crystal; symmetry; functional; remark; result; experiment
Al5 Mn3; I4/mmm; DFT (r2SCAN); -; "maximum on-site magnetic moment 3.16 Bohr magnetons; magnetisation μ0M 0.29 T; unsigned degree of spin polarisation at EF 24 %; energetic preference for ferromagnetism over the lowest-lying alternative ordering -41 meV per magnetic atom"; -
Co1 Nb2 O6; P42/mnm; r2SCAN+rVV10; -; "maximum on-site magnetic moment 2.55 Bohr magnetons; magnetisation μ0M 0.00 T; energetic preference for ferromagnetism over the lowest-lying alternative ordering -5 meV per magnetic atom"; -
Cu3 Gd3 Sb4; I-43d; DFT (r2SCAN); the magnetic order is undecided; "maximum on-site magnetic moment 7.06 Bohr magnetons; magnetisation μ0M 0.37 T; energetic preference for ferromagnetism over the lowest-lying alternative ordering -8 meV per magnetic atom"; -
Bi3 O36 Pt1 Ta12; P1; DFT (r2SCAN); the magnetic order is undecided; "maximum on-site magnetic moment 0.50 Bohr magnetons; magnetisation μ0M 0.02 T; energetic preference for ferromagnetism over the lowest-lying alternative ordering 0.0 meV per magnetic atom"; -
CuAl8Si7O28; P1; DFT (r2SCAN); the magnetic order is undecided; "maximum on-site magnetic moment 1.10 Bohr magnetons; magnetisation μ0M 0.07 T; energetic preference for ferromagnetism over the lowest-lying alternative ordering 0.0 meV per magnetic atom"; -
Mg1 N1 Sc2; P63/mmc; DFT (r2SCAN); -; "maximum on-site magnetic moment 0.18 Bohr magnetons; magnetisation μ0M 0.00 T; unsigned degree of spin polarisation at EF 0.00 %; energetic preference for ferromagnetism over the lowest-lying alternative ordering -5 meV per magnetic atom"; -
Ba4 Ir2 O9; P-3m1; DFT (r2SCAN); the magnetic order is undecided; "maximum on-site magnetic moment 0.80 Bohr magnetons; magnetisation μ0M 0.20 T; unsigned degree of spin polarisation at EF 100 %; energetic preference for ferromagnetism over the lowest-lying alternative ordering 2 meV per magnetic atom"; -
Mn2 O4 Sc1; Imma; DFT (r2SCAN); -; "maximum on-site magnetic moment 3.89 Bohr magnetons; magnetisation μ0M 0.00 T; energetic preference for ferromagnetism over the lowest-lying alternative ordering -54 meV per magnetic atom"; -
Fe1 Rh3; I4/mmm; DFT (r2SCAN); the magnetic order is undecided; "maximum on-site magnetic moment 3.33 Bohr magnetons; magnetisation μ0M 0.00 T; unsigned degree of spin polarisation at EF 0.00 %"; -
B4 Ba4 Ca1 Li1 O28 Si8; Fmm2; DFT (PBEsol); the magnetic order is undecided; "maximum on-site magnetic moment 0.15 Bohr magnetons; magnetisation μ0M 0.02 T; unsigned degree of spin polarisation at EF 54 %"; -
Ca8 Co7 La8 Nb8 O48 Pd1; P1; r2SCAN+U; -; "maximum on-site magnetic moment 2.61 Bohr magnetons; magnetisation μ0M 0.03 T; energetic preference for ferromagnetism over the lowest-lying alternative ordering -5 meV per magnetic atom"; -
Cu4 Si2 U1; Pnnm; DFT (r2SCAN); -; "maximum on-site magnetic moment 2.24 Bohr magnetons; magnetisation μ0M 0.00 T; unsigned degree of spin polarisation at EF 0.00 %; energetic preference for ferromagnetism over the lowest-lying alternative ordering -9 meV per magnetic atom"; -
Ag3 Ni1 O6; P2/m; DFT (r2SCAN); -; "maximum on-site magnetic moment 0.41 Bohr magnetons; magnetisation μ0M 0.21 T; unsigned degree of spin polarisation at EF 5 %"; -
Li4 O10 Ti2 V3; P-1; r2SCAN+U; -; "maximum on-site magnetic moment 1.77 Bohr magnetons; magnetisation μ0M 0.00 T; energetic preference for ferromagnetism over the lowest-lying alternative ordering -13 meV per magnetic atom"; -
O6 Y3 Zr1; P21/m; DFT (r2SCAN); -; "maximum on-site magnetic moment 0.24 Bohr magnetons; magnetisation μ0M 0.00 T; energetic preference for ferromagnetism over the lowest-lying alternative ordering -64 meV per magnetic atom"; -
Cr1 Cu1 O6 Sb1; P42nm; r2SCAN+U; -; "maximum on-site magnetic moment 1.69 Bohr magnetons; magnetisation μ0M 0.00 T; energetic preference for ferromagnetism over the lowest-lying alternative ordering -92 meV per magnetic atom"; -
V3MoO6; R3; r2SCANh; -; "maximum on-site magnetic moment 1.55 Bohr magnetons; magnetisation μ0M 0.00 T; energetic preference for ferromagnetism over the lowest-lying alternative ordering -93 meV per magnetic atom"; -
VAu5; C2/m; DFT (r2SCAN); -; "maximum on-site magnetic moment 2.50 Bohr magnetons; magnetisation μ0M 0.00 T; unsigned degree of spin polarisation at EF 0.00 %; energetic preference for ferromagnetism over the lowest-lying alternative ordering -65 meV per magnetic atom"; -
schafarzikite (FeSb2O4); -; r2SCAN+U; -; "maximum on-site magnetic moment 3.47 Bohr magnetons; magnetisation μ0M 0.00 T; energetic preference for ferromagnetism over the lowest-lying alternative ordering -16 meV per magnetic atom"; ordered moment 3.8 μB (for Fe, 4.2 K)
Cr4 O32 P8 Ru1 Sn3; Cm; hybrid DFT (HSE06); the magnetic order is undecided; "maximum on-site magnetic moment 3.11 Bohr magnetons; magnetisation μ0M 0.29 T; energetic preference for ferromagnetism over the lowest-lying alternative ordering 0.0 meV per magnetic atom"; -
As1 Gd3 S2; P-3m1; DFT (r2SCAN); -; "maximum on-site magnetic moment 7.04 Bohr magnetons; magnetisation μ0M 0.00 T; unsigned degree of spin polarisation at EF 0.00 %; energetic preference for ferromagnetism over the lowest-lying alternative ordering -34 meV per magnetic atom"; -
Mg4 O5 V1; C2/m; r2SCAN+rVV10; -; "maximum on-site magnetic moment 2.14 Bohr magnetons; magnetisation μ0M 0.00 T; energetic preference for ferromagnetism over the lowest-lying alternative ordering -191 meV per magnetic atom"; -
La15Cu16SnO48; P1; r2SCAN+U; -; "maximum on-site magnetic moment 0.82 Bohr magnetons; magnetisation μ0M 0.01 T"; -
Ba1 Cr1 N2; Cmce; DFT (r2SCAN); -; "maximum on-site magnetic moment 1.03 Bohr magnetons; magnetisation μ0M 0.00 T; unsigned degree of spin polarisation at EF 0.00 %; energetic preference for ferromagnetism over the lowest-lying alternative ordering -81 meV per magnetic atom"; -